## (111)-oriented Si slab terminated with one H per top atom and then given 7.8 F-for-H substitutions per nm², recoil ejection of SiF from the surface, kick along the outward normal to the group SiF as a whole, which has 3 Si-Si bonds to the surface and whose Si lies 1.61 Å below the highest atom, 1.15 nm² cell at 0 K
DFT-r2SCAN results
mean length of its Si-Si bonds to the surface (before the kick): 2.34 Å
Si-F bond length within the group (before the kick): 1.61 Å
total Bader charge of the group (before the kick): -0.06 e